First-principles data

clean GaP(110) surface, etch step (*F)(*PF)GaF2 → the surface without it + GaF3(g) (GaF3 leaving; once the site has reacted with 3 F2), cell area 1.25 nm² | r2SCAN+rVV10 (remark: it's only for a move to another site; the saddle may be that of another motion) | interatomic Ga-P distance in the activated complex (bond cleaved by the reaction): 2.67 Å | interatomic F-Ga distance in the activated complex (bond cleaved by the reaction): 3.27 Å | lower limit of the imaginary vibrational frequency at the transition state: 32 cm^-1